A surface Ir atom (bonded to 9 Ir, and to Cr of the adsorbate; level with the adsorbate-free surface's top heavy atom; one of 2 alike) beside reacted Cr(CO)6 (split into C4CrO4 (on Ir) and 2 × CO (on Ir)) on bare Ir(111) (coverage 0.98 per nm²) was studied in r2SCAN on r2SCAN+rVV10 geometries (remark: other products may be lower), where its Bader atomic charge q(Ir) in the electronic ground state equals -0.10 e, its atoms-in-molecules (AIM) charge on Ir with the core vacancy present and its charge counted equals -0.25 e and its max–min spread in initial-state Ir 4f7/2 chemical shifts among like atoms equals 0.07 eV.